First-principles data

We ran HSE06 ΔSCF on r2SCAN geometries on a Zn atom (neighbours O at 1.96, 1.96 and 2.15 Å; H at 1.73 Å; nearest metal Zn at 2.63 Å; 1.73 Å from the defect) at an O vacancy with one H 4.3 Å away (charge +1; as H on metal; the missing O was bonded to 2 In and 1 Ga; the metals nearest to the vacant site are Ga at 1.9 Å, In at 2.4 Å, In at 2.9 Å, Zn at 3.3 Å and Zn at 4.0 Å) in low-density amorphous InGaZnO$_4$ (4.75 g/cm³) (remark: not checked against measurements; a learned potential made the glass; without the cell's charged background, about 0.2 eV higher per unit of positive charge) and found that its zinc 2p core-level binding energy minus its mean value in the film without defects is 0.58 eV.
When a Zn atom (with a share of the trapped electrons; neighbours O at 1.93, 2.00 and 2.05 Å; nearest metal Zn at 2.59 Å; 1.72 Å from the defect) at an O vacancy (charge 0; the missing O was bonded to 1 In and 3 Zn; nearest metals Zn at 1.7 Å, Zn at 1.7 Å, Zn at 1.7 Å, In at 2.5 Å and In at 3.4 Å) in In-Zn-O in the amorphous phase (In:Zn at. ratio 1:5) is calculated with HSE06 ΔSCF on r2SCAN geometries (remark: not checked against measurements; a learned potential made the glass), the zinc 2p core-level binding energy minus its mean value in the film without defects is -0.02 eV.